## reaction Mo(CH2CHCH2)Cp(CO)2* → MoCp(CO)2* + CH2CHCH2* on Mo(321) precovered with 1.8 (Cp) per nm², in-plane cell area 1.67 nm²
harmonic transition-state theory on rev-vdW-DF2 results
remark: this method missed its lab check on clean surfaces' barriers; an adsorbate's ring lies on the surface, and has nearly left its metal; it may split as it lands; the barrier may be far too high, as the path may not begin at the reactant's lowest pose; DFT didn't follow the whole path; may be too fast, as any rise to the separated fragments isn't counted
log₁₀ of the forward rate constant kf (s⁻¹) at 200 °C: 4.7
log₁₀ of the forward rate constant kf (s⁻¹) at 300 °C: 6.4
log₁₀ of the forward rate constant kf (s⁻¹) at 400 °C: 7.6

## Ir(acac)(CO)2* → Ir(CO)2* + acac* step on Ir(211) with 6.6 CH3 per 100 Å² preadsorbed, 1.82 nm² cell, acac: acetylacetonate
harmonic transition-state theory on rev-vdW-DF2 results
remark: this method missed its lab check on clean surfaces' barriers; may be too fast, as any rise to the separated fragments isn't counted
log₁₀ of the forward rate constant kf (s⁻¹) at 200 °C: 11.2
log₁₀ of the forward rate constant kf (s⁻¹) at 300 °C: 11.6
log₁₀ of the forward rate constant kf (s⁻¹) at 400 °C: 11.9
base-10 logarithm of the reaction probability per incident gas molecule at 300 °C, if not blocked by the layer: 0.0

## elementary step Ru(acac)2(CO)2* → Ru(acac)2(CO)* + CO* on Ru(0001) with 7.5 O nm⁻² preadsorbed, 1.59 nm² cell, acac: acetylacetonate
harmonic transition-state theory on rev-vdW-DF2 results
remark: this method missed its lab check on clean surfaces' barriers; may be too fast, as any rise to the separated fragments isn't counted
log₁₀ of the forward rate constant kf (s⁻¹) at 200 °C: 8.9
log₁₀ of the forward rate constant kf (s⁻¹) at 300 °C: 9.6
log₁₀ of the forward rate constant kf (s⁻¹) at 400 °C: 10.1

## dissociation of adsorbed cyclo[C(CCH3)CHCHCHCH] into cyclo[C(CCH2)CHCHCHCH]* and H* on Co/Si-terminated CoSi2(110)
harmonic transition-state theory on RPBE//rev-vdW-DF2 results
remark: the surface itself rearranges
log₁₀ of the forward rate constant kf (s⁻¹) at 200 °C: 2.9
log₁₀ of the forward rate constant kf (s⁻¹) at 300 °C: 4.6
log₁₀ of the forward rate constant kf (s⁻¹) at 400 °C: 5.7

## dissociation step H2(a) → 2 H(a) over Rh(211) with an acac surface density of 2.2 nm⁻², 1.78 nm² cell, acac: acetylacetonate
harmonic transition-state theory on r²SCAN+rVV10//rev-vdW-DF2 results
remark: the same calculation in rev-vdW-DF2 missed its lab check on clean surfaces' barriers; it may split as it lands; the slab's lower magnetic state isn't used
log₁₀ of the forward rate constant kf (s⁻¹) at 200 °C: 13.0
log₁₀ of the forward rate constant kf (s⁻¹) at 300 °C: 13.1
log₁₀ of the forward rate constant kf (s⁻¹) at 400 °C: 13.1